Computed values

Within HSE, the Ta-V-Cr-Mn compound Ta6VCrMn8 [I4/mmm] is found to have a K0 of 259 GPa.
Within MS-PBEl, ordered V3Al0.5Ga0.5 [P-4m2] is found to have a calculated band gap Eg of 0.0 eV.
Within rev-vdW-DF2, the gold tungsten sulfide Au2WS4 [I-42m] (remark: doubtful) is found to have a lattice parameter c of 9.915 angstrom.
Within DFT-LDA, ordered Sn0.2Ge0.8S0.6Te0.4 [R3m] (remark: doubtful: it relaxed to a cell whose proportions differ from the given one's by over 8%) is found to have a reciprocal of the direction-averaged inverse hole effective mass of 0.117 mₑ.